First-principles data

With ωB97M-V//ωB97X-D3(BJ), we obtain for the gas-phase dissociative electron attachment e⁻ + SiH(NCO) → Si(NCO) + H⁻ (remark: not checked against measurements) a thermochemical reaction threshold ΔE(0 K) of 2.37 eV.

Calculations on the Cl⁻ + GaCl(OH₂)⁺ ion-pair channel of gas-phase GaCl₂(OH₂) under electron impact with PBE0-D3(BJ)//ωB97X-D3(BJ) (remark: not checked against measurements) yield a thermochemical reaction threshold ΔE(0 K) of 7.41 eV.